Simulation summary

Compound; System; Functional; Remark; Result
bare Ru(0001); "surface Ru atom (bonded to 9 Ru, and to N of the adsorbate; 0.1 Å above the adsorbate-free surface's top heavy atom) beside intact adsorbed trimethyl(pyrrolidino)silane, coverage 0.99 per nm²"; RPBE ΔSCF on r²SCAN+rVV10 geometries; its lab check passed, but had no case like this; "Ru 3d5/2 BE (vs. E_F, one-point calibration to experiment) 279.74 eV; E_B(Ru 3d5/2) − E_B(substrate Ru 3d5/2) -0.25 eV"
clean RuAl(110) surface; "surface Ru atom (bonded to H, 6 Al and 4 Ru; level with the adsorbate-free surface's top heavy atom; one of 2 alike) beside reacted PH3 (split into HP (on Ru) and 2 × H (on Ru)), surface coverage 1.00 nm⁻²"; r²SCAN ΔSCF on r²SCAN+rVV10 geometries; "its lab check passed, but had no case like this; its calibration, in a metal, may not carry over; other products may be lower"; Ru 3d5/2 BE (vs. E_F, one-point calibration to experiment) 278.61 eV